{"compound": "amorphous SiO₂ surface with an OH density of 4.1 nm⁻²", "system": "reaction O-H* + Ru(EtCp)2 → O-Ru(EtCp)* + EtCpH (Ru(EtCp)2 = bis(ethylcyclopentadienyl)ruthenium) at a full inhibitor layer of (diethylamino)trimethylsilane (bound by SiMe3(NEt2) + H* → SiC3H9* + C4H11N; 2.8 per nm²), less one molecule per cell,, 1.45 nm² surface unit cell, gas-phase pressure of 10 Pa", "method": "transition-state theory on ωB97M-V//r²SCAN+rVV10", "remark": "not checked against measurements; one patch of a glass that a learned potential made; the slab has a lower form; with estimated vibrations", "Arrhenius activation energy of the reaction from the adsorbed state (250 °C) [eV]": 2.66, "log10 of the rate constant of the reaction from the adsorbed state in s⁻¹ (250 °C)": -14.5, "log10 of the reverse rate constant in s⁻¹ (250 °C)": 4.9, "Arrhenius activation energy of desorption of the gaseous product (250 °C) [eV]": 1.01, "log10 of the rate constant of desorption of the gaseous product in s⁻¹ (250 °C)": 8.0, "log10 of the reaction probability per collision (250 °C)": -24.9}
{"compound": "a-Si₃N₄ with 4.3 NH₂/nm² and 4.3 NH/nm²", "system": "reaction N-H* + MoO2Br2 → N-MoO2Br* + HBr at a full inhibitor layer of acetic acid (bound by AcOH + NH2* → C2H3O2* + NH3; 4.3 per nm²), 1.16 nm² surface unit cell, gas-phase pressure of 10 Pa", "method": "transition-state theory on r²SCAN+rVV10", "remark": "not checked against measurements; its edge-sharing tetrahedra may be unusually reactive; one patch of a glass that a learned potential made; the slab has a lower form; with estimated vibrations", "Arrhenius activation energy of the reaction from the adsorbed state (400 °C) [eV]": 1.49, "log10 of the prefactor of the reaction from the adsorbed state in s⁻¹ (400 °C)": 13.2, "log10 of the rate constant of the reaction from the adsorbed state in s⁻¹ (400 °C)": 2.0, "log10 of the reverse rate constant in s⁻¹ (400 °C)": 9.8, "log10 of the reaction probability per collision (400 °C)": -8.3}
{"compound": "amorphous Al₂O₃ surface with an OH density of 7.2 nm⁻²", "system": "reaction [C6H5N]H* + MoO2Br2 → [C6H5N]MoO2Br* + HBr at a full inhibitor layer of aniline (bound by aniline + OH* → C6H6N* + H2O; 4.5 per nm²), less one molecule per cell,, 1.11 nm² surface unit cell, gas-phase pressure of 10 Pa", "method": "transition-state theory on rev-vdW-DF2//r²SCAN+rVV10", "remark": "not checked against measurements; one patch of a glass that a learned potential made; the slab has a lower form; with estimated vibrations", "Arrhenius activation energy of the reaction from the adsorbed state (400 °C) [eV]": 1.05, "log10 of the rate constant of the reaction from the adsorbed state in s⁻¹ (400 °C)": 5.4, "log10 of the reverse rate constant in s⁻¹ (400 °C)": 9.3, "log10 of the reaction probability per collision (400 °C)": -8.9}
{"compound": "Ru(0001) (clean surface)", "system": "reaction MoCl5 → MoCl4* + Cl* at a full inhibitor layer of acetic acid (bound by AcOH → C2H3O2* + ½ H2; 7.6 per nm²), 1.57 nm² surface unit cell, gas-phase pressure of 10 Pa", "method": "transition-state theory on r²SCAN+rVV10", "remark": "not checked against measurements; each molecule is taken to wait as the bound ion; the adsorbed precursor is ionized, so this holds only at about one per cell; the inhibitors move aside, over an unknown barrier; with estimated vibrations", "Arrhenius activation energy of the reaction from the adsorbed state (400 °C) [eV]": 2.22, "log10 of the prefactor of the reaction from the adsorbed state in s⁻¹ (400 °C)": 11.4, "log10 of the rate constant of the reaction from the adsorbed state in s⁻¹ (400 °C)": -5.2, "log10 of the forward rate per site in s⁻¹, ignoring the reverse reaction (400 °C)": -6.6}